crystal	space group	system	functional	result
Ni9O10	P-1	-	r²SCAN+U	maximum local magnetic moment 1.67 μB; net magnetization 0.00 T; E(lowest non-FM order) − E(FM) -67 meV per magnetic atom
Mn2PoTe	P-6m2	-	r²SCAN+rVV10	volume per atom 25.2 Å^3/atom
3R-AgO2Sc	-	-	r²SCANh	net magnetization 0.00 Bohr magnetons per atom
Ba2Ga3Li2Pt12	C2/m	spin-unpolarized	r2SCAN	volume per atom 17.6 Å^3/atom
V(OH)3	Cc	-	r²SCAN+U+rVV10	density 3.27 g/cc; formation energy with respect to competing phases 24 meV atom⁻¹
Mn4O5V	C2/m	-	r²SCAN+U	calculated direct gap Eg^dir 1.32 eV
ThCr2Si2-type As2BaRh2	I4/mmm	-	linear response in PBEsol	electron-phonon coupling parameter λel-ph 0.47
Ca3NaO5Ti	C2/m	-	r2SCAN	maximum local magnetic moment 0.66 μB; net magnetization 0.00 T; E(lowest non-FM order) − E(FM) -26.2 meV per magnetic atom
AgCrFeS3	Cm	-	r²SCAN+rVV10	heat of formation -0.62 eV/atom
NiZn2	P4/mmm	-	r2SCAN	density 7.20 g/cc; formation energy with respect to competing phases 29 meV atom⁻¹; cohesive energy (E_coh) 2.72 eV/atom; DOS at the Fermi level 0.33 per eV per atom
anti-K2NiF4-type Ba4OSb2	-	-	PBE	heat of formation -1.54 eV/atom
BaHfN2	P4/nmm	-	DD-r²SCANH with spin-orbit coupling	excess of the smallest direct bandgap over the fundamental bandgap at the DD-r2SCANH level 0.00 eV
Ga3MoO6	R-3	-	r2SCAN	maximum local magnetic moment 1.28 μB; net magnetization 0.00 T; E(lowest non-FM order) − E(FM) -222 meV per magnetic atom
Bi3N3Sr11Te2	P4/mmm	-	r²SCAN+rVV10	heat of formation -1.24 eV/atom
CuNiPd2	P4/nmm	-	r2SCAN	density 10.55 g/cc; cohesive energy (E_coh) 4.17 eV/atom
Co3Mn2Sc	R3m	-	r2SCAN	maximum local magnetic moment 3.84 μB; net magnetization 1.65 T; unsigned degree of spin polarisation at EF 21 %; E(lowest non-FM order) − E(FM) 78 meV per magnetic atom